formula  case  functional  remark  binding energy Eb of the aluminum 2p3/2 level with respect to the vacuum level of the surface without adsorbates (calibrated to one measured line) [eV]
α-Al2O3 with a hydroxylated (1-102) facet carrying terminal OH at 4.1 nm⁻² and bridged OH at 4.1 nm⁻²  surface Al atom (bonded to 5 O, and to O of the adsorbate; 1.7 Å below the adsorbate-free surface's top heavy atom) beside intact adsorbed MeOH, at a coverage of 0.82/nm²  HSE06 ΔSCF on r2SCAN+rVV10 geometries  its calibration, in a metal, may not carry over  79.15
AlN(0001) with 0.75 F per top-layer Al atom  surface Al atom (bonded to 3 N and F; 1.8 Å below the adsorbate-free surface's top heavy atom; one of 3 alike) beside reacted SiMe3Cl (split into C3H9Si (on F) and Cl (on Al)), at a coverage of 1.00/nm²  PBEsol ΔSCF on r2SCAN+rVV10 geometries  its lab check passed, but had no case like this; the slab has an unscreened polarization field; the slab's own field lowers the top's lines by roughly 0.55 eV against the substrate's; its calibration, in a metal, may not carry over; other products may be lower  80.75